Formula; Case; Functional; Remark; Lowest-energy removal cost among the sites examined, any ligands taken off the surface [eV]
initially bare Si(111), with adatoms and rest atoms (2×2), after adsorbing 1.3 H per nm²; removal of one surface atom as SiH2(g), 1.53 nm² cell; HSE06//r2SCAN+rVV10; "not checked against measurements; an upper bound"; 5.13